First-principles data

| Crystal | Space group | System | Theory | Remark | Result | experiment |
|---|---|---|---|---|---|---|
| CrCoPt₂(100) surface | No. 139 | film thickness 3.7 Å | DFT-PBEsol | not the ground state | workfunction 5.3 eV | - |
| YCoAl2 | - | (001) film, about 14 Å thick, with Ga for the outermost Al | hybrid DFT (HSE06) | - | computed band gap 0.0 eV | - |
| YB₂C | No. 55 | B-site N (next to 1 B and 2 C), 1/16 substitution | r2SCAN+SOC | - | density of states within about 0.4 eV of the Fermi energy 0.207 states/eV per atom | - |
| LuBiO2 | R-3m | (11-20) surface, 3.4 Å film | mTASK | - | computed band gap 0.4 eV | - |
| InGa₄NAs₄ | No. 160 | - | r2SCAN+D3(BJ) | - | average volume per atom 21 A^3/atom | - |
| Co₂Ni(100) surface | No. 139 | film thickness 3.7 Å | DFT-PBEsol | - | density of states within about 0.2 eV of the Fermi energy 1.333 states/eV per atom; spin polarisation of the electronic states near the Fermi level -76.69 %; maximum site-projected spin moment 1.868 μ_B | - |
| SrS₂(010) surface | No. 15 | film thickness 9.0 Å | MACE-MPA-0 (machine-learned potential) | - | specific surface energy 0.7 J m-2 | - |
| In₂GaAlN₄ | No. 111 | neutral Ga-site vacancy, supercell of 32 atoms | B3PW91 | - | net spin magnetic moment per cell 3 μ_B; maximum site-projected spin moment 0.470 μ_B | - |
| In7GaSe8 | P3m1 | neutral Se vacancy (site 8 of 8), 48-atom cell | r2SCAN+D3(BJ) | - | computed largest energy gap near the Fermi level 0.724 eV; computed energy separation between the highest filled and lowest empty states 0.724 eV | - |
| AuAgIn4 | P4/mmm | (101) surface, 15.1 Å film | DFT (LDA) | doubtful: it includes the strain energy of another functional's geometry | specific surface energy 0.7 J m-2 | - |
| ScIn₂S₄ | No. 74 | neutral Cu in an interstitial position, pure-element reservoirs, 28-atom supercell | OFR2 | doubtful: it includes the strain energy of another functional's geometry | ΔEf 0.2 eV | - |
| Ti2InN | P63/mmc | - | mBEEF | - | density of states within about 0.4 eV of the Fermi energy 0.511 states/eV per atom | - |
| Y₂AgSn | No. 123 | neutral Sn-site vacancy, pure-element reservoirs, 32-atom supercell | rMS-RPBEl | doubtful: it includes the strain energy of another functional's geometry | ΔEf 2.2 eV | - |
| HfN | P63/mmc | (10-10) surface, 10.8 Å film | PET-OMat-S (machine-learned potential) | - | specific surface energy 1.5 J m-2 | - |
| GaAl₂Sb₃ | No. 9 | Ga-site Hg, 1/6 substitution | hybrid DFT (HSE06) | - | computed largest energy gap near the Fermi level 1.333 eV; computed energy separation between the highest filled and lowest empty states 0.000 eV | - |
| Au12CuIn3 | Amm2 | neutral In-on-Au antisite (site 3 of 7), 32-atom cell | hybrid DFT (HSE06) | - | density of states within about 0.4 eV of the Fermi energy 0.250 states/eV per atom | - |
| IrSiTe(010) surface | No. 14 | film thickness 9.4 Å | TASK | - | CBM depth below vacuum 4.6 eV | - |
| rhombohedral BaBiO₃(10-10) surface | - | film thickness 3.6 Å | r2SCAN+SOC | - | CBM depth below vacuum 3.8 eV | - |
| Sc₂AsSe | No. 194 | Sc-site Mo, 1/16 substitution | DFT-PBEsol | - | density of states within about 0.4 eV of the Fermi energy 0.394 states/eV per atom | - |
| Ti₇Rh | No. 71 | - | vdW-DF3-opt2 | doubtful: it includes the strain energy of another functional's geometry | formation energy from the elements -0.2 eV per atom | - |
| Ba₃O(110) surface | No. 67 | film thickness 9.0 Å | TM | - | density of states within about 0.2 eV of the Fermi energy 1.335 states/eV per atom | - |
| Hf₃Si₂ | No. 127 | - | DFT (r2SCAN) | - | cell parameter a 7.003 angstrom; unit-cell parameter c 3.658 angstrom | a = 7 Å (U3Si2 type) |
| CoNi₅S₈ | No. 119 | neutral S-site vacancy (next to 4 Ni), pure-element reservoirs, 28-atom supercell | DFT (r2SCAN) | - | ΔEf 1.6 eV | - |
| LaYNiCu | No. 38 | - | DFT-PBEsol | - | density of states within about 0.4 eV of the Fermi energy 0.860 states/eV per atom | - |
| BeH₂O₂ | No. 19 | O-site P (site 2 of 2), 1/16 substitution | MS-B86bl | doubtful: it includes the strain energy of another functional's geometry | substitution energy E_sub 5.9 eV | - |
| BaNiGe | Pnma | (100) surface, 5.9 Å film | optB88-vdW | - | density of states within about 0.2 eV of the Fermi energy 0.769 states/eV per atom | - |
| SrMg11Pt | P-1 | neutral Pt-on-Mg antisite (next to 8 Mg and 2 Pt), 26-atom cell | DFT-PBEsol | - | density of states within about 0.4 eV of the Fermi energy 0.496 states/eV per atom | - |
| Ba₂Pt₈As | No. 8 | Ba-site Sr, 1/6 substitution | rev-vdW-DF2 | doubtful: it includes the strain energy of another functional's geometry | substitution energy E_sub -0.2 eV | - |
| BeHg3Te4 | I-42m | - | DFT (r2SCAN) | - | Hill shear modulus 18.27 GPa; E_VRH 48.20 GPa; C11 59.95 GPa; C12 36.68 GPa; C13 36.79 GPa; C33 58.70 GPa | - |
| Ag₂Ga₂SSe₃ | No. 5 | - | DFT-PBEsol | - | formation energy from the elements -0.4 eV per atom | - |
| In₂BSb₃(100) surface | No. 119 | film thickness 6.4 Å | DFT (r2SCAN) | - | computed band gap 0.0 eV | - |
| ScNi₅ | No. 191 | Ni-site Mn (6-fold site), 6.67% Mn-doped | DFT-PBEsol | - | cell parameter a 4.699 angstrom; unit-cell parameter c 3.919 angstrom; mean dopant–neighbour distance over the 6 closest atoms 2.411 angstrom; volume change per atom 1.297 % | - |